{"formula": "tetragonal MgCdSiS4", "sg": "I-4", "xc": "HSEsol", "calculated band gap [eV]": 3.87}